Simulation summary

Q: What does rev-vdW-DF2 give for SiClCH₃ on the (110) surface of molybdenum (remark: this method missed its lab check; some starts fell apart, so it may be short-lived)?
A: The formation energy (against CH4(g), SiH4(g), HCl(g) and H2(g)) is -1.84 eV.

Q: What does RPBE//rev-vdW-DF2 give for atomic C adsorbed on Mo/N-terminated β-Mo2N(001) (remark: the same calculation in rev-vdW-DF2 missed its lab check)?
A: The formation energy (against CH4(g) and H2(g)) is 0.98 eV.

Q: What does RPBE//rev-vdW-DF2 give for Ru(tmm)(CO)2 adsorbed on Ru(0001) precovered with 9.8 O per nm² (1.02 nm² cell, tmm: trimethylenemethane) (remark: the same calculation in rev-vdW-DF2 missed its lab check on clean surfaces)?
A: The formation energy (against Ru(s), CH4(g), H2O(g) and H2(g)) is 9.44 eV and the change in adsorption energy from the clean surface (positive if weaker) is 1.74 eV.

Q: What does r²SCAN give for substitutional F at the O site in low-density amorphous InGaZnO₄ (ρ = 5.53 g/cm³) (at an O site originally bonded to Zn at 1.98 Å, In at 2.15 Å, In at 2.40 Å, In at 2.40 Å, Fermi level at the conduction band minimum, against ½F2 and ½O2) (remark: a learned potential made the glass; not checked against measurements; one site in one model)?
A: The formation energy (charge +1) is -1.69 eV.